Calculated properties

According to r²SCAN, an In atom (bonded to 6 O; 3.84 Å from the defect) at interstitial H (charge +1; as a hydroxyl; nearest metals Ga at 2.2 Å, Ga at 2.5 Å, In at 2.7 Å, In at 2.8 Å and Ga at 2.8 Å) in amorphous In-Ga mixed oxide with a molar In-to-Ga ratio of 2:1 (remark: such values missed their lab check, which had only other elements; a learned potential made the glass) has an indium-115 quadrupolar coupling C_Q of 192 MHz and an asymmetry parameter of the nuclear quadrupole interaction of 0.79.
At the HSE06 on r2SCAN geometries level, an In atom (bonded to 5 O; 3.22 Å from the defect) at an O vacancy holding one H (charge +1; as H on metal; the missing O was bonded to 2 In and 1 Zn; nearest metals Zn at 1.9 Å, In at 2.2 Å, In at 2.6 Å, Zn at 2.7 Å and In at 3.3 Å) in amorphous In-Zn mixed oxide with a molar In-to-Zn ratio of 5:1 (remark: such values missed their lab check, which had only other elements; a learned potential made the glass; includes a lasting rearrangement of the glass) shows an indium-115 quadrupolar coupling C_Q of -117 MHz.
According to HSE06 on r2SCAN geometries, an In atom (bonded to 4 O; 3.64 Å from the defect) at an O vacancy (charge 0; the missing O was bonded to 2 In and 2 Zn; nearest metals In at 1.6 Å, In at 1.8 Å, Zn at 2.3 Å, Zn at 2.5 Å and Zn at 3.2 Å) in In-Ga-Zn oxide (amorphous, 3:1:1 metal atomic ratio) (remark: such values missed their lab check, which had only other elements; a learned potential made the glass; includes a lasting rearrangement of the glass) has an indium-115 quadrupolar coupling C_Q of -274 MHz.
According to r²SCAN, an In atom (bonded to 5 O; to 6 O without the defect; 3.66 Å from the defect) at interstitial H (charge -1; as a hydroxyl; nearest metals In at 2.5 Å, In at 2.6 Å, In at 2.8 Å, In at 2.9 Å and In at 3.3 Å) in amorphous In2O3 (remark: such values missed their lab check, which had only other elements; a learned potential made the glass; it may ionize in a larger cell; metals trap two of the electrons, and in HSE06 such forms are almost never as stable as charge +1; the sign means little, as η is near 1) has an indium-115 quadrupolar coupling C_Q of 201 MHz and an asymmetry parameter of the nuclear quadrupole interaction of 0.96.